Calculated properties

When YSc<sub>2</sub>InN<sub>4</sub> (yttrium scandium indium nitride) [I4/mmm, #139] is calculated with PBE, the formation energy is -1.28 eV/atom.